Simulation summary

- GeSi7 in R3m, rhombohedral, Sb substituting for Si (SbSi) (site 12 of 14), 1 in 42: DFT (r2SCAN) ΔE_sub 1.16 eV
- Co2Se3 (0001) in R-3c, rhombohedral, 10.3 Å film: DFT (LDA) surface energy γ 1.17 J/m2
- Li4SSe in P4/mmm, tetragonal, N substituting for S (NS), 1 in 4: MS-PBEl ΔE_sub 4.86 eV
- CuAu3Pd2 in C2/m, monoclinic, Co substituting for Pd (CoPd) (site 1 of 3), 1 in 12: DFT (PBEsol) (remark: doubtful) ΔE_sub 0.99 eV
- Li2HPS4 in P1, triclinic: DFT (PBEsol) (remark: doubtful) conduction-band effective mass 1.28 mₑ
- NbTaTi3 in C2/m, monoclinic: DFT (PBEsol) (remark: without LO-TO splitting) top zone-centre optical mode 230 1/cm
- AlPSe3 in C2/m, neutral Se vacancy (next to 2 Al and 1 P), 30-atom cell: HSE06+D3(BJ) (remark: doubtful: the moment doesn't fit the electron count, so bands are partly filled on this k-mesh) computed largest E_g near the Fermi energy 0.880 eV, computed E_gap (HOMO-LUMO) 0.000 eV, net spin magnetic moment per cell 1 μ_B, largest single-site spin moment (m_max) 0.415 μ_B
- SnNi6GeSe8 in Imm2, orthorhombic: PBEsol+DMFT computed electronic band gap 0.00 eV
- LaBaF5 in C2/c, monoclinic, Y substituting for Ba (YBa), 1 in 6: DFT (r2SCAN) ΔE_sub 2.76 eV
- MgS in Cmc21: hybrid DFT (HSE06) bulk modulus B_0 60 GPa [experiment: MgS (Fm-3m): bulk modulus 78.9 GPa]
- fergusonite NbLuO4, S substituting for O (SO) (3-fold site), 1 in 16: DFT (PBEsol) ΔE_sub 4.27 eV
- NbHf3C4 in Cmmm, orthorhombic: hybrid DFT (HSE06) N(E) within ~0.4 eV of E_F 0.173 states/eV per atom